Calculated properties

formula; space group; method; remark; result
RaErAgTe3; Cmcm, orthorhombic; HSE06; 4f levels left out; "calculated direct band gap 1.74 eV; calculated E_g^SOC 1.14 eV; calculated E_g^dir (with SOC) 1.51 eV"
ScVO3; R-3, rhombohedral; HSE06; -; calculated direct band gap 2.80 eV
KAtO3; R3m; HSE06; -; "calculated direct band gap 2.09 eV; calculated E_g^SOC 0.88 eV; calculated E_g^dir (with SOC) 0.88 eV"
CsZn2AsH2; Cmcm, orthorhombic; HSE06; -; "calculated direct band gap 2.87 eV; calculated E_g^SOC 2.70 eV"